compound & system & theory & remark & result \\
\hline
α-Al$_{2}$O$_{3}$ & nearest-neighbor Mg$_\text{Al}$–Mg$_\text{Al}$ pair, most stable geometry for each charge state & r2SCAN & not checked against measurements & relaxation volume ΔV$_{rel}$ of the 0 charge state 9.5 Å³ \\
cubic Y$_{2}$O$_{3}$ & nearest-neighbor Al$_\text{Y}$–Hf$_\text{Y}$ pair, most stable geometry for each charge state & DD-r²SCAN & not checked against measurements & ΔV$_{rel}$ (q = -1, E$_{F}$ = E$_{V}$) -1.2 Å³; relaxation volume for q = -1, E$_{F}$ at the CBM -5.8 Å³; minimum dE_f/dε over defect orientations for biaxial tensile strain in the (001) plane, q = -1, E$_{F}$ at the VBM -38 meV/%; (dE_f/dε_∥)_max over orientations, (001) biaxial strain, tension positive, q = -1, E$_{F}$ = E$_{VBM}$ 63 meV/%; strain sensitivity of the defect formation energy under [110] uniaxial tensile stress, signed minimum over orientations (q = -1, Fermi level at VBM) -43 meV/%; max ∂E$_{form}$/∂ε for [110] uniaxial stress, tension positive, maximum taken over orientations, charge state q = -1, ε$_{F}$ = VBM 80 meV/% \\
alpha-quartz SiO$_{2}$ & nearest-neighbor Ge$_\text{Si}$–Cu$_\text{i}$ pair, most stable geometry for each charge state & HSE06 & energies and stresses disagree on it; not checked against measurements & ΔV$_{rel}$ (q = +2, E$_{F}$ = E$_{V}$) 1.3 Å³; relaxation volume for q = +2, E$_{F}$ at the CBM 34.9 Å³ \\